r²SCAN+rVV10 gives CdInPSe4 in I-4 a ΔH$_f$ of -0.33 eV per atom.